DFT results

Li2PtAl [F-43m] | r²SCAN | energy given off on taking up solid Al: 0.79 eV per Al atom | mass that the first step takes up as Al: 11.4 %
rock-salt lanthanum monoxide [Fm$\bar{3}$m] | r²SCAN (remark: the crystal is unstable) | energy given off on taking up solid Al: 1.34 eV per Al atom
Pa3Al [I4/mmm] | r²SCAN | energy given off on taking up solid Al: 0.51 eV per Al atom | mass that the first step takes up as Al: 18.7 %
tetragonal Al2Au2Nd [P4/nmm, #129] | r²SCAN | energy given off on taking up solid Al: 0.31 eV per Al atom | mass that the first step takes up as Al: 6.8 %